First-principles data

Ag4Cr2O5 in Fddd; PBE+U; volume: 13.8 Å³ per atom
GaSc₂Y₃N₆ in P3m1; PET-OMat-S (machine-learned potential); formation energy: -1.49 eV/atom
WV₃Si₈ in Immm; MACE-MPA-0 (machine-learned potential); formation energy: -0.41 eV/atom
B1 RbCl; r2SCAN; temperature of fusion (T_fus): 911.0 K; vs experiment: melting point = 715 °C